First-principles data

With ωB97M-V//ωB97X-D3(BJ), we obtain for gaseous TaCl4(O2CH) (name: tetrachloro(formato)tantalum) a Ta 5d share of the extra electron's orbital in the relaxed anion of 69 %, a Cl 3p share of the extra electron's orbital in the relaxed anion of 20 %, a C 2p share of the extra electron's orbital in the relaxed anion of 5 %, a share of the extra electron's orbital in the relaxed anion that lies outside the free atoms' occupied shells of 6 % and a root-mean-square radius of the extra electron's orbital in the relaxed anion of 1.7 Å.
With ωB97M-V//ωB97X-D3(BJ), we obtain for gaseous TaEtCl4 (name: tetrachloro(ethyl)tantalum) a Ta 5d share of the extra electron's orbital in the relaxed anion of 72 %, a Cl 3p share of the extra electron's orbital in the relaxed anion of 19 %, a share of the extra electron's orbital in the relaxed anion that lies outside the free atoms' occupied shells of 6 % and a root-mean-square radius of the extra electron's orbital in the relaxed anion of 1.7 Å.